DFT results

Within PBEsol, CaCoNiP2 (space group I-4m2) is found to have a cell volume per atom of 13.8 Å3/atom.